Calculated properties

We ran r²SCAN on rock-salt PbS ((001) plane strained biaxially by +3%, remaining dimensions unchanged) and found that its strain energy is 20.50 meV atom⁻¹ and its average of the two in-plane principal stresses (tension taken as positive) is 3.831 GPa.